Simulation summary

Crystal & Symmetry & Method & Result & measured \\
\hline
Ba$_{4}$Hf$_{4}$Nb$_{4}$O$_{19}$Sr$_{2}$(0 0 1) surface & I4/mmm, tetragonal & r2SCAN & surface energy 0.57 J/m² & - \\
Al3H4C2(PO4)3 & P-1 & HSE06 & magnetic moment 0.00 μB per atom & - \\
MgSe & P2/m & HSE06 & computed least direct gap 2.89 eV; computed band gap with spin-orbit coupling 2.82 eV & MgSe (zinc blende, F-43m): band gap 4.05 eV (300 K); MgSe (zincblende, F-43m): band gap 4.0 eV \\
silica(1 1 0) surface & Im-3m, cubic & r2SCAN & surface energy 1.18 J/m² & SiO2 (phase not stated): mean surface energy 0.287 J/m² \\
CaMg$_{4}$N$_{4}$Zn & P-31m, trigonal & HSE06 & computed least direct gap 2.71 eV & - \\
B$_{3}$Cs$_{2}$N$_{3}$O & P321, trigonal & r2SCAN & density 3.52 g/cm³; energy above competing phases 77 meV/atom; cohesive energy 5.41 eV/atom & - \\
As$_{2}$CsIr$_{6}$Zn$_{4}$ & P4/mmm, tetragonal & r2SCAN & formation energy -0.26 eV per atom & - \\
LiS$_{6}$Se$_{2}$TaW$_{3}$ & P6$_{3}$/mmc, hexagonal & r2SCAN & magnetic moment 0.00 μB per atom & - \\